Calculated properties

* CsNa2YAl2V8Si14O46 (P1, No. 1): r2SCAN+U+rVV10 incompressibility 24 GPa